Computed values

Al4Ag4La3 [Immm, #71] / DFT (r2SCAN) / absorption of a small sphere in water (400 to 700 nm) 28 μm²/μm³ / absorption of a small sphere in water (700 to 1350 nm) 7.4 μm²/μm³